Formula & Space group & Method & Result \\
\hline
LaAg4In & F-43m & r2SCAN meta-GGA & mean atomic volume 21.2 Å³/atom \\
orthorhombic FeS$_2$Zr$_6$ & Pnnm & r2SCAN meta-GGA & Zr 4d projected DOS at the Fermi level (states/eV per Zr atom) 0.81; Fe 3d projected DOS at the Fermi level (states/eV per Fe atom) 0.74; S 3p projected DOS at the Fermi level (states/eV per S atom) 0.064 \\